single Au atom adsorbed on Cu(110) at a biaxial strain of −1.5% | PBEsol (remark: the same calculation in r2SCAN+rVV10 missed its lab check on metal adatoms) | adsorption energy referenced to the isolated gas-phase atom (negative if bound): -3.880 eV